| Formula | Symmetry | System | Theory | Remark | Result |
|---|---|---|---|---|---|
| β-Si3N4 | P63/m | C on N's site next to C on Si's site, charge 0, Cs symmetry, local vibrational mode: the highest of 3, in a phonon gap | r²SCAN | may lie within the host's longitudinal optical band | share of the mode's kinetic energy (on an N 1.55 Å from the defect's C, the highest in share of 3 such) 0.24; share of the mode's kinetic energy (on the defect's C nearest to N) 0.20; share of the mode's kinetic energy (on an N 1.55 Å from the defect's C, the 2nd highest in share of 3 such) 0.12; share of the mode's kinetic energy (on the defect's C nearest to C) 0.06; share of the mode's kinetic energy (on an N 1.55 Å from the defect's C, the 3rd highest in share of 3 such) 0.05; share of the mode's kinetic energy (on a Si 1.86 Å from the defect's C) 0.04 |
| alpha-quartz SiO2 | P3221 | defect pair of B on the Si site and H at an interstitial site, charge 0, C1 symmetry, local vibrational mode: the highest of 7, mainly a stretch of O-H | r²SCAN | - | share of the mode's kinetic energy (on the defect's H) 0.94; share of the mode's kinetic energy (on an O 0.97 Å from the defect's H) 0.06; angle of the motion from the c axis (for the defect's H) 67 degrees |
| alpha-Al2O3 | R-3c | defect pair of C on the Al site and Si on the Al site, charge +2, C3 symmetry, local vibrational mode: the highest of 2, 2-fold degenerate | r²SCAN | - | share of the mode's kinetic energy (on the defect's C) 0.75; share of the mode's kinetic energy (on an O 1.30 Å from the defect's C, the highest in share of 3 such) 0.07; share of the mode's kinetic energy (on an O 1.30 Å from the defect's C, the 2nd highest in share of 3 such) 0.07; share of the mode's kinetic energy (on an O 1.30 Å from the defect's C, the 3rd highest in share of 3 such) 0.07 |
| monoclinic ZrO2 | P21/c | defect pair of Nb on the Zr site and H at an interstitial site, charge 0, C1 symmetry, local vibrational mode: the 3rd highest of 3 | r²SCAN | - | share of the mode's kinetic energy (on the defect's H) 0.91 |
| diamond cubic Si | Fd-3m | defect pair of N on a lattice site and N at an interstitial site, charge 0, C2 symmetry, local vibrational mode: the 3rd highest of 4, shared by the defect's N and N | r²SCAN | - | share of the mode's kinetic energy (on a Si 1.82 Å from the defect's N, the lower in share of 2 such) 0.03; angle of the motion from a ⟨111⟩ direction (for the other of the defect's two N) 8 degrees |
| monoclinic HfO2 | - | defect pair of Si on the Hf site and H at an interstitial site, charge -1, C1 symmetry, local vibrational mode: the 4th highest of 6, a bend or wag of H across its bond to Si | r²SCAN | - | share of the mode's kinetic energy (on the defect's H) 0.49; share of the mode's kinetic energy (on the defect's Si) 0.20; share of the mode's kinetic energy (on an O 1.63 Å from the defect's Si) 0.15; share of the mode's kinetic energy (on an O 1.64 Å from the defect's Si) 0.06; share of the mode's kinetic energy (on an O 1.66 Å from the defect's Si) 0.02 |
| beta-Ga2O3 | C2/m | C on O's site next to interstitial H, charge +1, at a 3-fold site of O, C1 symmetry, local vibrational mode: the 3rd highest of 4, a bend or wag of H across its bond to O | r²SCAN | - | share of the mode's kinetic energy (on the defect's H) 0.96; share of the mode's kinetic energy (on an O 1.04 Å from the defect's H) 0.02 |
| 4H-SiC | P63mc | defect pair of H at an interstitial site and N at an interstitial site, 4H polytype, charge 0, Cs symmetry, local vibrational mode: the 7th highest of 8, in a phonon gap | r²SCAN | - | share of the mode's kinetic energy (on the defect's H) 0.02 |